Computed values

Cu1 Ir1 (112̄0) surface (No. 187), 5.3 Å thick layer | DFT-LDA (remark: doubtful: it includes the strain energy of another functional's geometry) | γ_surf 2.9 J m⁻²
α-cristobalite-like carbon dioxide (001) surface, 16.9 Å thick layer | DFT-LDA (remark: doubtful: it includes the strain energy of another functional's geometry) | γ_surf -0.1 J m⁻²
In6 P1 Sb5 (101̄0) surface (No. 164), 7.3 Å thick layer | GGA-PBE | γ_surf 0.3 J m⁻²
Hg2 S1 Se1 (112̄0) surface (No. 156), 4.3 Å thick layer | GGA-PBEsol | γ_surf 0.2 J m⁻²
Ge1 Pd1 Pt1 Si1 (010) surface (No. 26), 6.1 Å thick layer | PW91 (remark: doubtful: it includes the strain energy of another functional's geometry) | γ_surf 1.4 J m⁻²
cubic cadmium sulfide (110) surface (No. 216), 18.7 Å thick layer | Stillinger-Weber (force field) | γ_surf 0.9 J m⁻²
Cr1 Ge1 Mo1 Si1 (001) surface (No. 4), 9.7 Å thick layer | GGA-PBE | γ_surf 2.2 J m⁻²
Mo1 Si6 W2 (001) surface (No. 21), 6.6 Å thick layer | SCAN (remark: doubtful: it includes the strain energy of another functional's geometry) | γ_surf 2.3 J m⁻²
Pd3 Pt1 Te4 (101̄0) surface (No. 164), 7.2 Å thick layer | GGA-PBE (remark: doubtful: it includes the strain energy of another functional's geometry) | γ_surf 0.4 J m⁻²
α-Bi₂Pd (001) surface, 5.6 Å thick layer | GGA-PBE | γ_surf 0.4 J m⁻²
molybdenum (111) surface (No. 229), 5.4 Å thick layer | GGA-PBE (remark: doubtful: it includes the strain energy of another functional's geometry) | γ_surf 3.1 J m⁻² [observed: Mo (bcc, Im-3m): mean surface energy = 2.2 J/m²]
InGa2As2Bi (P3m1), (11-20) surface, 8.6 Å film | GGA-PBE | γ_surf 0.3 J m⁻²
Si4 Ti1 V1 (010) surface (No. 11), 7.1 Å thick layer | LDA (VWN) (remark: doubtful: it includes the strain energy of another functional's geometry) | γ_surf 1.9 J m⁻²
zinc-blende AlP (F-43m), (110) surface, 11.7 Å film | WC (remark: doubtful: it includes the strain energy of another functional's geometry) | γ_surf 1.0 J m⁻²
silica (010) surface (No. 33), 14.2 Å thick layer | GGA-PBE | γ_surf 1.9 J m⁻² [observed: SiO2 (phase not stated): mean surface energy = 0.2577 J/m² (powder, filler surface in air, sum of dispersion and polar components, gravimetric wetting measurement)]
Ca3Au (Pnma), (100) surface, 7.8 Å film | GGA-PBE | γ_surf 0.7 J m⁻²
Cd2SSe (R3m), (11-20) surface, 6.3 Å film | GGA-PBEsol | γ_surf 0.4 J m⁻²
Co2ZrSi2 (I4/mmm), (100) surface, 3.7 Å film | MACE-MPA-0 (machine-learned potential) | γ_surf 2.3 J m⁻²
Cd1 S2 Zn1 (112̄0) surface (No. 156), 8.0 Å thick layer | GGA-PBE | γ_surf 0.3 J m⁻²
C2 Nb1 Ti1 (112̄0) surface (No. 166), 9.3 Å thick layer | r²SCAN | γ_surf 3.6 J m⁻²
zinc-blende indium bismuthide (110) surface, 14.5 Å thick layer | SevenNet-0 (machine-learned potential) | γ_surf 0.3 J m⁻²
rock-salt titanium carbide (001) surface (No. 225), 10.7 Å thick layer | DFT-LDA (remark: doubtful: it includes the strain energy of another functional's geometry) | γ_surf 2.1 J m⁻² [observed: TiC (Fm-3m): mean surface energy = 1.19 J/m² (polycrystal)]
In5P2As3 (R3m), (11-20) surface, 4.2 Å film | GGA-PBEsol | γ_surf 0.5 J m⁻²
CsCl-type LiAg (110) surface (No. 221), 6.7 Å thick layer | GGA-PBE | γ_surf 0.6 J m⁻²
iron trigallide (001) surface (No. 136), 6.6 Å thick layer | GGA-PBE (remark: doubtful) | γ_surf 1.7 J m⁻²
HfTiN2 (P-3m1), (10-10) surface, 10.7 Å film | MACE-MPA-0 (machine-learned potential) | γ_surf 1.6 J m⁻²
Ba1 C1 P2 (101̄0) surface (No. 166), 4.5 Å thick layer | GGA-PBEsol | γ_surf 0.2 J m⁻²
fluorite cadmium fluoride (111) surface, 12.7 Å thick layer | GGA-PBEsol (remark: doubtful: it includes the strain energy of another functional's geometry) | γ_surf 0.6 J m⁻²
SrCuZnGe2 (I-4m2), (100) surface, 4.2 Å film | GGA-PBEsol | γ_surf 1.0 J m⁻²
Zn4SSe3 (R3m), (11-20) surface, 5.9 Å film | GGA-PBEsol | γ_surf 0.5 J m⁻²
Ge1 Se1 Sn1 Te1 (112̄0) surface (No. 160), 6.3 Å thick layer | revPBE (remark: doubtful: it includes the strain energy of another functional's geometry) | γ_surf 0.3 J m⁻²
Ta (Im-3m), (110) surface, 20.9 Å film | r²SCAN (remark: doubtful: it includes the strain energy of another functional's geometry) | γ_surf 2.5 J m⁻² [observed: Ta (bcc, Im-3m): mean surface energy = 2.9 J/m² (value for 0 K)]